Crystal	Symmetry	Case	Method	Remark	Result
additional Br atom in a-Ta36Si14N50	-	in one cell, at the most stable site, with nearby atoms Ta 2.74, N 2.83, Si 2.86, Ta 2.88, N 2.94, Ta 2.95, N 3.00, Ta 3.06, Ta 3.14, Ta 3.46 Å away	r²SCAN	a most stable site has a host atom moved to another place, and a lower one may have been missed; a learned potential made the glass	QTAIM charge on Br -0.64 e; approximate volume change per added Br atom 2.6 Å³; largest displacement of any host atom (here Si) 2.00 Å
ordered In0.25Al0.75As	P-43m, no. 215	C_Al, an ordered alloy	r²SCAN	-	QTAIM charge of the C atom with the defect in the +1 charge state -0.80 e; QTAIM charge of the C atom with the defect in the 0 charge state -0.67 e; QTAIM charge of the C atom with the defect in the -1 charge state -0.55 e; QTAIM charge of the C atom with the defect in the -2 charge state -1.15 e
2-atom Pd cluster on clean Ge(100), p(2×2) asymmetric-dimer reconstruction	-	lowest form found, including any reaction with the surface	r2SCAN+rVV10	this method missed its lab check; an atom lies within the surface; the lowest form lies wholly beneath the top layer; it reacts with the surface, and a lower structure may well be missing; this method wrongly makes the bulk metal magnetic	formation energy per metal atom (reference: bulk metal) 0.10 eV
ordered Mg0.25Zn0.75Se	P-43m, no. 215	Ag_i, an ordered alloy, in the growth that favours it most, with chemical potentials relative to the elements of 0 eV for Ag	r2SCAN with HSE06 band edges	a lower state may be missing; not checked against measurements	E_form at the VBM (q = +1) 0.13 eV; E_form at the VBM (q = -1) 5.58 eV; E_form (EF at midgap) 1.45 eV
β-Si3N4(0001) with 6.0 OH and 6.0 NH per nm²	-	one impact of a neutral 25 eV Ar atom, incident along the normal, aimed at a point 0.1 Å from the highest Si atom, on a line that passes 0.96 Å from O 1.2 Å above the top and 1.84 Å from H 1.1 Å above the top, slab at 0 K, depths below the host's highest atom, negative above it	r2SCAN molecular dynamics	the total energy wasn't well conserved; one trajectory, not a mean	ΔE_pot(t = 1.2 fs) -0.01 eV; ΔE_pot(t = 7.1 fs) 0.14 eV; ΔE_pot(t = 13 fs) 1.43 eV; ΔE_pot(t = 19.1 fs) 5.57 eV; ΔE_pot(t = 20.3 fs) 6.16 eV; ΔE_pot(t = 27.1 fs) 6.08 eV
nickel monosilicide	Pnma, no. 62	one C atom captured by the Ni monovacancy, C next to 4 Si and 1 Ni, including the vacancy's formation, C taken from diamond, removed Ni referred to the pure element	r2SCAN+rVV10 on rescaled r2SCAN geometries	not checked against measurements	E_sol (no ZPE) 3.39 eV
HCOOH(a) → HCO(a) + OH(a) on Ir(111) precovered with 2.9 × 10¹⁴ PF3/cm²	-	1.03 nm² cell	harmonic transition-state theory on RPBE//rev-vdW-DF2	-	log10(k1/s⁻¹), forward step, T = 200 °C 3.8; log10(k1/s⁻¹), forward step, T = 300 °C 5.2; log10(k1/s⁻¹), forward step, T = 400 °C 6.2; log10 of the reverse rate constant in s⁻¹ at 300 °C, per site at unit coverages 10.0
titanium silicocarbide	P6_3/mmc, no. 194	Zr_Ti, the lowest of the inequivalent sites	r²SCAN	not checked against measurements	dissolution energy of Zr with elemental bulk Zr and Ti as reference states 0.37 eV
tantalum metal	Im-3m, no. 229	Ca diffusion via vacancies, on Ta's site, paired with a vacancy of Ta	optB86b-vdW on r2SCAN geometries	the same calculation in r2SCAN missed its lab check on differences between solutes; may not be converged with the cell's size	activation energy of diffusion with equilibrium vacancies 3.12 eV; Q at fixed vacancy concentration -0.06 eV
RuCl2(CO)3(ads) → RuCl2(CO)2(ads) + CO(ads) on RuAl(100) (Al termination, H precoverage 13.0 nm⁻²)	-	1.07 nm² cell	optB88-vdW//rev-vdW-DF2	the same calculation in rev-vdW-DF2 missed its lab check on clean surfaces' barriers; the layer rearranges into a higher form than its reference, and a lower one may exist; it may split as it lands; the barrier may be too high, as the path starts above the reactants' lowest state	Ea from the adsorbed reactant 0.74 eV
alpha-quartz germanium oxide	-	Al_Ge-Y_Ge, in its lowest form at each charge	HSEsol	the supercell may bias an open shell's anisotropy; not checked against measurements	lowest eigenvalue of the elastic dipole tensor in charge state -1, with the Fermi level at the VBM (positive for lattice expansion) 3.0 eV; median eigenvalue of Pij for q = -1 and EF = Ev (positive = lattice expansion) 3.9 eV; largest principal value of the elastic dipole tensor in charge state -1 with the Fermi level at the VBM (positive for lattice expansion) 8.3 eV
Pt2Al3	P-3m1	free-standing 1.17 nm thick (10-10) film, 10 atomic layers, both faces Al-terminated, 300 K, current along [0001]	r²SCAN	not checked against measurements	ballistic conductance per unit width at E − EF = -0.2 eV 3.04 G₀/nm; ballistic conductance per unit width at E − EF = -0.1 eV 3.16 G₀/nm; ballistic conductance per unit width at E − EF = +0.1 eV 3.49 G₀/nm; ballistic conductance per unit width at E − EF = +0.2 eV 3.50 G₀/nm
Si monomer on Mg(0001)	-	-	PBEsol	the same calculation in r2SCAN+rVV10 missed its lab check on barriers	Ea for hopping along the fast-diffusion direction 0.154 eV; activation barrier for atomic exchange between the adatom and the surface layer 0.231 eV
the reaction 3 Al(C2H5)3(g) + 2 NiCp(NO)(g) → Ni2Al3(s) + 2 CH2CHCHCH2(g) + 6 C2H4(g) + 3 C2H6(g) + 2 CO(g) + 1/2 H2(g) + N2(g)	-	-	RPBE//rev-vdW-DF2	this method missed its lab check, putting depositions too far uphill	electronic energy of reaction -2.84 eV; reaction free energy at 200 °C with each gas at 1 bar -9.62 eV; reaction free energy at 300 °C with each gas at 1 bar -10.91 eV; reaction free energy at 400 °C with each gas at 1 bar -12.18 eV
wurtzite zinc(II) oxide	-	As_O, net spin 1 μB at charge +4 and 0 μB at charge +3	HISS	it has rearranged away from the named sites; one charge is never the lowest (negative U); the same atoms are lower as another defect; an unsure charge correction; such barriers missed their lab check, and real ones can be far lower	nonradiative electron capture barrier in the Marcus approximation, charge state +4 before capture 0.57 eV; classical barrier for hole capture at charge state +3 (configuration-coordinate diagram) 0.00 eV; ΔEb for h⁺ capture (Marcus), initial charge state +3 0.00 eV
4H-carborundum	-	Ti_Si-H_i, 4H polytype, charge 0, spin 1/2, on the quasi-cubic site of Si, about Cs symmetry	PBEsol on HSE06 geometries	this charge is never the stable one	net unpaired spin on all carbon atoms combined 0.16 electrons; net unpaired spin on all hydrogen atoms combined 0.05 electrons; net unpaired spin on all silicon atoms combined 0.17 electrons; net unpaired spin on all titanium atoms combined 0.62 electrons